1. Ba4PdAu (C2/c): r²SCAN shortest distance between two atoms 3.121 Å
2. CsO3 (P21/c): PBEsol shortest distance between two atoms 1.343 Å
3. Y6GeTe3Se2 (C2/m): r²SCAN shortest distance between two atoms 2.816 Å
4. La3IrPt2 (C2/m): r²SCAN shortest distance between two atoms 2.852 Å
5. KTcO3 (P2_1/m): PBEsol shortest distance between two atoms 1.702 Å
6. Rb2CdZn2O4 (C2/m): HSE06 shortest distance between two atoms 1.944 Å
7. Ga3AlSeTe5 (Cm): HSE06 shortest distance between two atoms 2.363 Å
8. Cs2OsO2F4 (C2/m): HSE06 shortest distance between two atoms 1.723 Å